Computed values

crystal & space group & method & remark & formation energy [eV/atom] & observed \\
\hline
orthorhombic KInOSe & Pmm2 & DFT-PBEsol & - & -1.07 & - \\
trigonal TaSiC$_{2}$ & P3m1 & PET-OMat-S (machine-learned potential) & - & 0.02 & - \\
Ca2ZrRuO6 & C2/m & DFT-PBE & - & -2.55 & - \\
trigonal Mg$_{4}$GeSiO$_{8}$ & P3m1 & DFT-PBE & - & -2.48 & - \\
cubic hafnia & - & DFT-PBEsol & - & -3.60 & HfO2 (phase not stated): formation enthalpy = -1113.7 kJ/mol \\
tetragonal BaLa$_{2}$Cu$_{2}$O$_{6}$ & I4/mmm & DFT-PBE & - & -2.30 & - \\
tetragonal ordered Hg$_{0.5}$Zn$_{0.5}$Te & P$\bar{4}$m2 & DFT (LDA) & - & -0.27 & - \\
monoclinic CSi$_{3}$O$_{8}$ & C2 & DFT-PBE & doubtful: it includes the strain energy of another functional's geometry & -2.24 & - \\
Sn2SSe3 & P3m1 & DFT-PBE & doubtful: it includes the strain energy of another functional's geometry & -0.04 & - \\
orthorhombic Pb$_{2}$SbNbO$_{6}$ & Pmm2 & DFT-r2SCAN & - & -1.64 & - \\
Ba2HfS4 & I4/mmm & DFT-PBE & - & -1.96 & - \\
monoclinic Li$_{6}$BiSbO$_{8}$ & P2 & MACE-MPA-0 (machine-learned potential) & - & -1.84 & - \\